r²SCAN-D4//ωB97X-D3(BJ) predicts that the silylation channel of the gas-phase Ta(CH3)3Cl2 + SiH4 reaction leading to Ta(SiH3)(CH3)2Cl2 + CH4 (remark: not checked against measurements) has a reaction enthalpy at 298 K of -8.2 kJ/mol.
PBE0-D3(BJ)//ωB97X-D3(BJ) gives the addition channel of the gas-phase CrO2Cl2 + NH3 reaction leading to CrO(NH2)(OH)Cl2 (remark: not checked against measurements; a species has a lower, rearranged form) a reaction enthalpy at 298 K of 77.3 kJ/mol.
rev-vdW-DF2//PBE0-D3(BJ) gives the gas-phase reaction SiH3N(C(CH3)(NCH(CH3)2))(CH(CH3)2) → SiHN(C(CH3)(NCH(CH3)2))(CH(CH3)2) + H2 (remark: not checked against measurements) a reaction enthalpy at 298 K of 83.1 kJ/mol.
r²SCAN-D4//ωB97X-D3(BJ) gives the gas-phase silylation RhCp(CO)2 + SiH4 → Rh(SiH3)(CO)2 + CpH (remark: not checked against measurements) a reaction enthalpy at 298 K of 135.3 kJ/mol.
CCSD(T)//PBE0-D3(BJ) predicts that the gas-phase reaction RuCp2 → Ru(cyclo[CCHCHCHCH])Cp + H (remark: not checked against measurements) has a reaction enthalpy at 298 K of 480.1 kJ/mol.
ωB97M(2)//PBE0-D3(BJ) predicts that the gas-phase reaction AlH2(nPr) → AlH3 + propene (remark: not checked against measurements) has a reaction enthalpy at 298 K of 110.4 kJ/mol.
PW6B95-D3(BJ)//ωB97X-D3(BJ) gives the Cu(CH3N(CH2)CH2CH(CH3)O)(dmap) + H2 product channel of the gas-phase Cu(dmap)2 + H reaction (dmap: 1-dimethylamino-2-propoxide) (remark: the same calculation in ωB97M-V missed its lab check on transition metals' reaction enthalpies) a reaction enthalpy at 298 K of -115.5 kJ/mol.
PBE0-D3(BJ)//ωB97X-D3(BJ) predicts that the gas-phase oxygen transfer Rh(acac)(CO) + N2O → RhO(acac)(CO) + N2 (acac: acetylacetonate) (remark: the same calculation in ωB97M-V missed its lab check on transition metals' reaction enthalpies) has a reaction enthalpy at 298 K of -120.1 kJ/mol.
ωB97M-V//PBE0-D3(BJ) predicts that the gas-phase reaction SiF2(CH3)2 → SiF2(CH2)(CH3) + H (remark: not checked against measurements) has a reaction enthalpy at 298 K of 429.5 kJ/mol.
CCSD(T)//PBE0-D3(BJ) predicts that the gas-phase reaction Ni(Me-amd)2 → Ni(CH3NC(CH3)NCH2) + HMe-amd (HMe-amd: N,N'-dimethylacetamidine, Me-amd: N,N'-dimethylacetamidinate) (remark: not checked against measurements; a large T1 diagnostic; a ground state's spin is unsure) has a reaction enthalpy at 298 K of 240.5 kJ/mol.
PBE0-D3(BJ) predicts that the gas-phase reaction Hf(MeCp)2Me(OMe) + NH3 → Hf(MeCp)2(NH2)(OMe) + CH4 (remark: not checked against measurements) has a reaction enthalpy at 298 K of -86.5 kJ/mol and a reaction entropy at 298 K and 1 bar of -12 J/(mol K).
r²SCAN-D4//PBE0-D3(BJ) predicts that the gas-phase reaction Y(vinyl)3 → YH(vinyl)2 + C2H2 (remark: not checked against measurements) has a reaction enthalpy at 298 K of 207.0 kJ/mol.
PBE0-D3(BJ)//ωB97X-D3(BJ) predicts that the gas-phase ligand exchange Ti(N(CH3)2)4 + BH3 → TiH(N(CH3)2)3 + BH2N(CH3)2 (remark: not checked against measurements) has a reaction enthalpy at 298 K of -73.2 kJ/mol.
PBE0-D3(BJ) gives the gas-phase reaction Al(N(CH3)2)2(dmap) → Al(N(CH3)2)2 + dmap (dmap: 1-dimethylamino-2-propoxide) (remark: not checked against measurements) a reaction enthalpy at 298 K of 533.6 kJ/mol and a reaction entropy at 298 K and 1 bar of 227 J/(mol K).
r²SCAN-D4//PBE0-D3(BJ) predicts that the gas-phase reaction Al(CH2CHCH2)I2 → Al(CH2CHCH2)I + I (remark: not checked against measurements) has a reaction enthalpy at 298 K of 301.8 kJ/mol.
ωB97M-V//ωB97X-D3(BJ) predicts that RhCl(PF3)2 + Al(CH3)3 → Rh(CH3)(PF3)2 + Al(CH3)2Cl (gas-phase ligand exchange) (remark: not checked against measurements) has a reaction enthalpy at 298 K of -44.4 kJ/mol, a Gibbs energy of reaction at 100 °C and 1 bar of -48.3 kJ/mol, a Gibbs energy of reaction at 200 °C and 1 bar of -49.8 kJ/mol, a Gibbs energy of reaction at 300 °C and 1 bar of -51.4 kJ/mol and a Gibbs energy of reaction at 400 °C and 1 bar of -53.1 kJ/mol.